Simulation summary

Zr3NiRh2 (Cmmm) by r²SCAN => wavelength of the dip in reflectivity 490 nm, reflectance at the dip 38 %